[r2SCAN] RbZn4P3 [P4/mmm]: modulus of rigidity = 26 GPa, E-modulus = 64 GPa